Calculated properties

r2SCAN+U gives CuMgCoO3 [P21/m] a net moment of 0.0 μB/atom.